{"formula": "Ge3Si5", "sg": "Pmm2", "case": "+1.5% biaxial strain in the (001) plane", "xc": "Tersoff (force field)", "remark": "without LO-TO splitting", "highest zone-center phonon frequency [cm⁻¹]": 498}
{"formula": "InMo3S3", "sg": "No. 176", "xc": "PET-OMAD-S (machine-learned potential)", "remark": "without LO-TO splitting", "highest zone-center phonon frequency [cm⁻¹]": 358}